According to DFT-PBEsol, the point defect Ag_{Si} in silicon (net charge +1 e) (remark: rough, as its electronic state depends on the k-points; the force constants are rough; sensitive to a small gap between the defect's levels) has an on-site force constant of Ag along the softest direction of 5.7 eV/Å², an on-site force constant of Ag along the intermediate principal axis of 6.3 eV/Å² and an on-site spring constant k_max of silver in the direction of greatest stiffness of 10.4 eV/Å².